Task: estimate the r2SCAN on r2SCAN+rVV10 geometries result for the reaction Si-C + HBr → Si-Br + H-C of one molecule with one Si-C bond in a-SiC:H (42 at.% H, Si40C44H60) (at one 1.88 Å bond picked as typical, with the attacked Si bonded to 4 C, and the leaving C to 2 H and 2 Si at angles of 107°, 108° and 111° to the bond) (remark: barely checked against measurements; the glass is a bond-switching model; probably about 0.2 eV too low, to judge by coupled cluster on molecules; a higher saddle may lie on the way).
Answer: E(TS) − E(free molecule) − E(empty glass) 2.38 eV and energy barrier relative to the most stable pre-reaction complex at the bond 2.34 eV

Q: What does HSE06 give for Pca2₁ ZrO2 with 3.12% Sc on cation sites and 1.56% H on anion sites (stress-free, one quasi-random Zr31ScO63H cell) (remark: not checked against measurements)?
A: The theoretical VBM–CBM gap (counting any defect levels) is 5.5 eV.

Q: What does r2SCAN+rVV10//rev-vdW-DF2 give for the surface reaction CH3CHC_ads → CH2CHC_ads + H_ads on single-crystal Ir(100) (remark: not checked against measurements)?
A: The energy change of the surface reaction, each species adsorbed on its own is -0.38 eV.

Task: estimate the r2SCAN+rVV10 result for an isolated Mo adatom on Ag(111) under 3% biaxial tensile strain.
Answer: shortest distance to an Ag atom at the most stable adsorption site 2.81 angstrom, elevation above the unadsorbed surface's outermost atom at the energetically lowest site 2.19 angstrom, Bader partial charge at the energetically preferred site 0.35 e, adatom local spin magnetic moment, magnitude, by Hirshfeld analysis at the energetically most favorable site 4.66 μ_B and hcp versus fcc hollow energy difference, hcp minus fcc 0.009 eV

Q: What does r2SCAN give for an extra Cr atom in hydrogenated amorphous silicon carbonitride (SiCN:H) with 39% H (mean over cells' lowest sites) (remark: not checked against measurements; the glass is a bond-switching model)?
A: The double donor level (2+/+) above E_v is 0.99 eV and the donor level (+/0) above E_v is 1.38 eV.

Q: What does rev-vdW-DF2//r2SCAN+rVV10 give for the ligand transfer F* + AlCl(CH3)2 → Cl* + AlF(CH3)2, which hands Cl to a top Ga atom (originally bonded to 3 F and 2 O) on fluorinated β-phase Ga2O3(010) with 11.6 F per square nanometre (1.37 nm² cell) (remark: not checked against measurements; the surface is metastable, as it has a lower form)?
A: The adsorption energy before reaction (negative if bound) is -1.99 eV and the energy change from the separated reactants to the products as adsorbed, desorption not included is -1.91 eV.

Task: estimate the HSE06-D3//r2SCAN+rVV10 result for pyrrole adsorbed on Si(111), with one H on each top Si atom (coverage 0.87 per nm², intact) (remark: not checked against measurements).
Answer: electronic adsorption energy ΔE_ads, exothermic negative -0.40 eV

Q: What does HSE06 at r2SCAN's lattice give for B on Mg's site next to F on O's site in MgO (space group Fm-3m) (charge 0, Cs symmetry)?
A: The average distance between the defect B atom and 2 neighboring O atoms is 1.452 angstrom and the defect bond length d_F-Mg (shortest) is 1.855 angstrom.